Compound, Symmetry, Method, Result
Ti4VIr5, Pmmm, DFT-r2SCAN, spontaneous magnetization 0.029 T; spin polarization at E_F -14 %
rhombohedral PdCo2NiTe6, "R3, rhombohedral", DFT-r2SCAN, spontaneous magnetization 0.088 T; spin polarization at E_F 0.0 %
TaFe4Pd, F-43m, DFT-r2SCAN, spontaneous magnetization 1.35 T; spin polarization at E_F 20 %
La5PdBi2, Pnma, r2SCAN+rVV10, spontaneous magnetization 0.054 T; spin polarization at E_F 9 %
triclinic Pu3BiRb4O12, "P-1, triclinic", r2SCAN+U, spontaneous magnetization 0.10 T
monoclinic TaAmSr2O6, "P21/c, monoclinic", DFT-r2SCAN, spontaneous magnetization 0.48 T
trigonal TiNpBaO6, "P-31c, trigonal", r2SCAN+U, spontaneous magnetization 0.080 T
tetragonal Nb4Ta3Ti, "P4/mmm, tetragonal", DFT-r2SCAN, spontaneous magnetization 0.10 T; spin polarization at E_F -4 %